| compound | symmetry | system | method | result |
|---|---|---|---|---|
| GaAl5N3P3 | Cm | -0.5% biaxial strain in the (001) plane | MACE-MPA-0 (machine-learned potential) | energy relative to the unstrained cell 0.353 meV/atom; mean in-plane stress, positive in tension -0.752 GPa |
| In2Al2AsPSb2 | Pmm2 | uniaxial strain ε = -3% along [100] | PBE | energy relative to the unstrained cell 5.987 meV/atom; uniaxial stress, positive in tension -2.076 GPa |
| PbTiCSe | R3m | (0001) plane strained biaxially by +1.5%, remaining dimensions unchanged | rev-vdW-DF2 | energy relative to the unstrained cell 2.483 meV/atom; mean in-plane stress, positive in tension 1.131 GPa |
| cubic SnTe | - | uniaxial strain ε = +2.4% along [110] | PET-MAD-S 1.6 (machine-learned potential) | energy relative to the unstrained cell 2.114 meV/atom; uniaxial stress, positive in tension 0.872 GPa |
| rock-salt AgCl | Fm-3m | +1.5% [110] uniaxial strain, lateral dimensions fixed | LDA | energy relative to the unstrained cell 1.172 meV/atom; uniaxial stress, positive in tension 1.239 GPa |
| RuCuGa4 | Pmmm | +1.5% biaxial strain in the (001) plane, other dimensions held | MACE-MPA-0 (machine-learned potential) | energy relative to the unstrained cell 4.063 meV/atom; mean in-plane stress, positive in tension 2.628 GPa |
| 2H-ZnS | - | uniaxial strain ε = +1.6% along [11-20] | PET-OMAD-S (machine-learned potential) | energy relative to the unstrained cell 1.367 meV/atom; uniaxial stress, positive in tension 1.414 GPa |
| SrCaO2 | P-6m2 | +2% [1-100] uniaxial strain, lateral dimensions fixed | rigid-ion Morse (force field) | energy relative to the unstrained cell 2.619 meV/atom; uniaxial stress, positive in tension 2.716 GPa |